DFT results

Crystal  Symmetry  Method  Mean bond length between the Sn site and its 7 nearest neighbours [Å]
ordered Sn0.5Ge0.5  C2/m  DFT (PBEsol)  2.990